compound  symmetry  system  functional  remark  A(⁹¹Zr) principal value (smallest in magnitude) [MHz]  zirconium-91 principal hyperfine coupling (intermediate in magnitude) [MHz]  ⁹¹Zr hyperfine interaction tensor eigenvalue of greatest magnitude [MHz]
HfZrO4  Pc  N on O's site next to W on Hf's site, polar orthorhombic phase, Hf and Zr in alternate (001) planes, charge -1, spin 1, on the O site with 2 Hf and 2 Zr at a mean 2.19 Å, about C1 symmetry, nucleus: Zr with 6 O at 2.07 to 2.27 Å and 1 N at 2.09 Å, 3.4 Å from the atom with the most spin  HSE06  hardly checked against measurements for such a metal; the isotropic part is numerically unsure by about 3 MHz; the isotropic part lacks core polarization  -3.56  -4.55  -5.15
zircon-type ZrSiO4  -  Al-vacancy pair (Al_{Si}–V_{O}), charge 0, spin 1/2, about Cs symmetry, nucleus: Zr with 7 O at 2.09 to 2.23 Å, 3.07 Å from the atom with the most spin  HSE06  the isotropic part is numerically unsure by about 3 MHz; the isotropic part lacks core polarization  1.92  4.78  -14.9
hexagonal La2O3  P-3m1  Si on La's site next to Zr on La's site, charge +1, spin 1/2, about Cs symmetry, nucleus: Zr with 5 O at 2.04 to 2.45 Å and 1 Si at 3.09 Å, part of the defect and with the most spin  HSE06  hardly checked against measurements for such a metal; this charge is never the stable one; much of the isotropic part may be the PAW potential's error; the isotropic part is numerically unsure by about 3 MHz; the orbital term is left out, and may be large; the isotropic part lacks core polarization  -218  -221  -231
monoclinic ZrO2  -  Mg-H pair (Mg_{Zr}–H_{i}), charge 0, spin 1/2, about C1 symmetry, nucleus: Zr with 7 O at 2.08 to 2.19 Å, 2.08 Å from the atom with the most spin  HSE06  this charge is never the stable one; the isotropic part is numerically unsure by about 3 MHz; the isotropic part lacks core polarization  12.4  13.8  14.5